{"compound": "one Co atom on a free-standing octahedral (1T) PtSe2 monolayer missing one Se atom from the upper face and a nearest Se atom from the lower face", "system": "adatom binding site, substrate supercell of 46 atoms", "method": "r²SCAN+rVV10", "highest occupied eigenvalue aligned to the electrostatic vacuum potential on the atom's side [eV]": -5.14, "ε_LUMO relative to E_vac on the atom's side [eV]": -4.62}